Co3GaC [Pm-3m], S substituting for C, 1 in 7 | r2SCAN | lattice constant a 3.739 Å | mean distance from the doped site to its 6 nearest neighbours 2.084 Å | change in volume per atom 3.490 %
tetragonal Ga₅RuSc [P4/mmm], neutral V(Sc) defect, 28-atom supercell | HISS | density of states within about 0.4 eV of the Fermi level 0.322 states/eV per atom